DFT results

Formula & Space group & Case & measured & Theory & Remark & Result \\
\hline
Mg$_{3}$Zn$_{2}$CdTe$_{6}$(10-10) slab & P31m & 6.7 Å thick & - & r2SCAN meta-GGA & - & mean distance to the nearest neighbour 2.658 Å; distance between the film's outermost nuclei 4.969 Å; shortest distance between two atoms 2.568 Å \\
PbSnI$_{4}$ & P2/m & two-dimensional structure, 2-layer stack & - & PBEsol+D3 & - & ionization potential 5.9 eV \\
silica & - & slab model of the (0001) surface, ~7 Å thick & - & HSE06@PBE & - & ionization potential 9.9 eV \\
Hf4Zr4SiCN6 & P2/m & - & - & DFT (PBEsol) & doubtful: it includes the strain energy of another functional's geometry & energy of mixing from Hf2Zr2CN3 and Hf2Zr2SiN3 in the R-3m structure 114.6 meV/atom \\
InGaAl2N4 & Cm, #8 & magnesium incorporated on the aluminum sublattice (Mg_{Al}) (site 1 of 2), x_Mg = 25% & - & DFT (PBE) & - & lattice constant a 12.15 Å; lattice constant b 3.286 Å; lattice constant c 5.656 Å; mean distance from the doped site to its 4 nearest neighbours 2.071 Å; change in volume per atom 2.770 % \\
Al4Se3S & P3m1 & Cd substituting for Al (site 2 of 4), under +3% of biaxial strain in the (0001) plane, 1 in 16 & - & B3LYP & - & calculated widest gap near the Fermi level 1.518 eV; calculated gap between filled and empty levels 0.000 eV \\
r-boron nitride & - & two-dimensional structure, 3-layer stack & BN (cubic, F-43m): electron affinity = -0.3 eV & HSE06 hybrid DFT & doubtful & electron affinity 0.9 eV \\
Sn2SiGeO8 & Immm & - & - & DFT (PBEsol) & - & calculated band gap 1.4 eV \\
ferroelectric LiTaO3 & R3c & (11-20) surface, 10.3 Å film & - & DFT (PBEsol) & - & electron affinity 3.4 eV \\
InGaS$_{3}$(10-10) slab & R32 & 3.7 Å thick & - & HSE06@PBE & - & electron affinity 4.1 eV \\
PtSe & P4$_{2}$/mmc & Sb$_{\mathrm{Se}}$ center, 1 out of 16 & - & r2SCAN+SOC & doubtful: it includes the strain energy of another functional's geometry & substitution energy 1.2 eV \\
Sn$_{3}$GeO$_{8}$ & Immm & In$_{\mathrm{Sn}}$ center (site 2 of 2), 1 out of 6 & - & r2SCAN+rVV10 & - & calculated widest gap near the Fermi level 1.671 eV; calculated gap between filled and empty levels 0.000 eV \\
Ba$_{4}$In$_{2}$S$_{5}$Te$_{2}$(100) slab & P4/mbm & 12.7 Å thick & - & DFT (PBE) & - & ionization potential 4.9 eV \\
h-MgO & P63/mmc & (0001) surface, 12.7 Å film & MgO (Fm-3m): ionisation energy = 6.7 eV (MIES) & r2SCAN meta-GGA & - & ionization potential 5.8 eV \\
IrNiSi$_{2}$ & Pmn2$_{1}$ & - & - & DFT (PBE) & - & lattice constant a 3.477 Å; lattice constant b 5.265 Å; lattice constant c 5.915 Å; density 9.417 g/cm³; mean distance to the nearest neighbour 2.368 Å; shortest distance between two atoms 2.361 Å \\
KLaTi$_{2}$O$_{6}$ & P4/mmm & Sb$_{\mathrm{Ti}}$ center, 25% Sb doping & - & HSE06 hybrid DFT & - & calculated widest gap near the Fermi level 3.495 eV; calculated gap between filled and empty levels 0.000 eV \\
K$_{2}$SbNbO$_{6}$ & Pm & neutral H$_{\mathrm{i}}$ center, 30-atom supercell, elemental reference states & - & DFT (PBEsol) & - & formation energy 0.1 eV \\
Cu$_{2}$SnBi(11-20) slab & P-6m2 & 6.4 Å thick & - & PET-OMat-S (machine-learned potential) & - & surface energy 0.7 J/m2 \\
Mg$_{2}$AsCl(11-20) slab & R3m & 4.4 Å thick & - & HSE06 hybrid DFT & - & calculated band gap 2.4 eV \\
WSeTe & - & Cl substituting for Te in a sheet, 1 in 12 & - & DFT-LDA & doubtful & work function 3.5 eV \\
ThRu$_{2}$Ge$_{2}$ & I4/mmm & neutral V$_{\mathrm{Ru}}$ center, 25-atom supercell, elemental reference states & - & DFT (PBEsol) & - & formation energy 1.4 eV \\
MgInAlO4 & R3m & Si substituting for Al, 1 in 4 & - & DFT (PBEsol) & - & lattice constant a 3.303 Å; lattice constant c 25.18 Å; mean distance from the doped site to its 5 nearest neighbours 1.772 Å; change in volume per atom 1.126 % \\
CoAg$_{2}$Cu(110) slab & P4mm & 5.8 Å thick & - & DFT (PBE) & doubtful: it includes the strain energy of another functional's geometry & surface energy 1.2 J/m2 \\
SnGe & F-43m & (110) surface, 11.0 Å film, hydrogen-capped & - & DFT (PBE) & - & electron affinity 4.2 eV \\